hexagonal Li₄Zn(CN₂)C [P6̄m2], element: C / r²SCAN / mean screening shift of C 1s -0.48 eV